Calculated properties

PBEsol gives RbKS3 (Cmc2_1) (+3% [001] uniaxial strain) a lowest zone-center optical phonon frequency (negative if imaginary) of 50.63 cm^-1, a ⟨ε_∞⟩ of 4.125 and a directionally averaged long-wavelength refractive index of 2.031.

PET-OMat-S (machine-learned potential) predicts that CoNiAl2 (Pm) (biaxially strained by -1.6% in the (001) plane) has an energy difference ΔE with respect to the unstrained lattice of 6.282 meV/atom and an average in-plane normal stress (+ tensile, − compressive) of -5.291 GPa.

Stillinger-Weber (force field) gives Hg5S3Se2 (R3m) a Voigt–Reuss–Hill shear modulus of 21.84 GPa, an isotropic Young's modulus in the Voigt–Reuss–Hill (VRH) scheme of 58.55 GPa, a ν_VRH of 0.341, a longitudinal wave velocity of the polycrystalline aggregate of 3.371 km s⁻¹, a transverse wave speed c_T in a polycrystalline solid of 1.658 km s⁻¹ and a Debye temperature Θ_D from the average sound velocity of 186.4 K.

TPSS gives delafossite copper tantalum nitride a theoretical direct band gap of 0.864 eV.

HSE06 gives CsCdIBr2 (P4/mmm) (on the lattice of CsPbIBr2) a theoretical band gap of 0.93 eV.

r2SCAN predicts that Ta3NbCN3 (Cm) has a lattice parameter along the a axis of 13.19 Å, a cell parameter along the b axis of 3.200 Å, a c of 5.523 Å, a volumetric mass density of 10.80 g/cc, an average nearest-neighbour interatomic distance of 2.010 Å and an interaxial angle β in the conventional cell of 114.6 °.

r2SCAN+D3(BJ) predicts that MgHgCl4 (P-4m2) (remark: doubtful: it includes the strain energy of another functional's geometry) has an E_f of -1.45 eV per atom.

PBE gives TaMo (Cmmm) (biaxially strained by +2.25% in the (100) plane) a lattice parameter along the a axis of 3.177 Å, a cell parameter along the b axis of 4.765 Å, a c of 4.581 Å, a volumetric mass density of 13.26 g/cc, an average nearest-neighbour interatomic distance of 2.788 Å and a distance from molybdenum to the closest atom in its first coordination shell of 2.788 Å.

PBE gives Sc7AlN8 (C2/m) (remark: doubtful: the gap is so narrow that the bands may be crossed or inverted) a theoretical direct band gap of 1.127 eV.

MACE-MPA-0 (machine-learned potential) gives GeV4C4Sn (P3m1) a lowest zone-center optical phonon frequency (negative if imaginary) of 51.97 cm^-1.

BLYP gives TaNb5C6 (R32) (pressure: 3 GPa) an electronic DOS in a window of about ±0.4 eV centered on the Fermi energy of 0.772 states/eV per atom.

optB88-vdW predicts that MoSTe (R3m) has a volume per atom of 22.0 A^3/atom.

r2SCAN gives Zr2CN (P4/mmm) a lowest zone-center optical phonon frequency (negative if imaginary) of 212.8 cm^-1.

GLLB-SC gives Na2OsO4 (P-62m) (remark: doubtful) a hole eff. mass (directional harmonic avg.) of 1.598 mₑ.

PW91 gives In2AlN3 (Cmc21) (-2.4% biaxial strain in the (100) plane) a theoretical direct band gap of 0.990 eV.

PBE predicts that Ru2CoPdSi8 (R-3m) has a volumetric mass density of 5.524 g/cc, an average nearest-neighbour interatomic distance of 2.391 Å, a lattice parameter along the a axis of 3.884 Å, a c of 40.88 Å and an average distance from the Pd site to its 8 nearest neighbors of 2.525 Å.